| Compound | Case | Theory | Remark | Zero-point correction to the transition-state energy (relative to the free gas and the empty glass) [eV] | Zero-point correction to the reaction energy (from the free gas and the empty glass) [eV] |
|---|---|---|---|---|---|
| SiO2 (amorphous) | reaction Si-O + H2O → Si-OH + H-O of one molecule with one Si-O bond, breaking one 1.63 Å bond, chosen for its low saddle-point energy, between an attacked Si with 4 O ligands and a leaving O linking 2 Si at an angle of 117° | r2SCAN+rVV10 | a learned potential made the glass; the attacked bond doesn't fully break | -0.02 | 0.10 |